Boltzmann equation in PET-MAD, on a structure that the potential relaxed and DFT didn't run on AlSbO4 (Cmmm), temperature: 300 finished: mean lattice thermal conductivity at 300 K by the Boltzmann equation in a learned potential = 41.46 W/(m K), lattice thermal conductivity in its best direction at 300 K by the Boltzmann equation in a learned potential = 53.31 W/(m K), lattice thermal conductivity in its worst direction at 300 K by the Boltzmann equation in a learned potential = 25.99 W/(m K), ratio of the best direction's lattice thermal conductivity to the worst's at 300 K by the Boltzmann equation in a learned potential = 2.05, mean lattice thermal conductivity with one isotope of each element at 300 K by the Boltzmann equation in a learned potential = 41.88 W/(m K), mean width of the phonons, as a share of their frequency, at 300 K by the Boltzmann equation in a learned potential = 0.79 %
Boltzmann equation in PET-MAD, on a structure that the potential relaxed and DFT didn't run on PtSiS (#31), temperature: 300 finished: mean lattice thermal conductivity at 300 K by the Boltzmann equation in a learned potential = 30.41 W/(m K), lattice thermal conductivity in its best direction at 300 K by the Boltzmann equation in a learned potential = 36.37 W/(m K), lattice thermal conductivity in its worst direction at 300 K by the Boltzmann equation in a learned potential = 20.38 W/(m K), ratio of the best direction's lattice thermal conductivity to the worst's at 300 K by the Boltzmann equation in a learned potential = 1.78, mean lattice thermal conductivity with one isotope of each element at 300 K by the Boltzmann equation in a learned potential = 30.99 W/(m K), mean width of the phonons, as a share of their frequency, at 300 K by the Boltzmann equation in a learned potential = 0.38 %
Boltzmann equation in PET-OMat, on a structure that the potential relaxed and DFT didn't run on AgMnO₂ (#12), temperature: 300, grain: 50 finished: mean lattice thermal conductivity at 300 K by the Boltzmann equation in a learned potential = 20.96 W/(m K), lattice thermal conductivity in its best direction at 300 K by the Boltzmann equation in a learned potential = 29.01 W/(m K), lattice thermal conductivity in its worst direction at 300 K by the Boltzmann equation in a learned potential = 9.00 W/(m K), ratio of the best direction's lattice thermal conductivity to the worst's at 300 K by the Boltzmann equation in a learned potential = 3.22, mean lattice thermal conductivity with one isotope of each element at 300 K by the Boltzmann equation in a learned potential = 21.16 W/(m K), mean width of the phonons, as a share of their frequency, at 300 K by the Boltzmann equation in a learned potential = 2.42 %
Boltzmann equation in PET-MAD, on a structure that the potential relaxed and DFT didn't run on Pd₃Pt₃TeSe₄S (#77), temperature: 300 finished: mean lattice thermal conductivity at 300 K by the Boltzmann equation in a learned potential = 3.90 W/(m K), lattice thermal conductivity in its best direction at 300 K by the Boltzmann equation in a learned potential = 4.01 W/(m K), lattice thermal conductivity in its worst direction at 300 K by the Boltzmann equation in a learned potential = 3.68 W/(m K), ratio of the best direction's lattice thermal conductivity to the worst's at 300 K by the Boltzmann equation in a learned potential = 1.09, mean lattice thermal conductivity with one isotope of each element at 300 K by the Boltzmann equation in a learned potential = 3.95 W/(m K), mean width of the phonons, as a share of their frequency, at 300 K by the Boltzmann equation in a learned potential = 0.64 %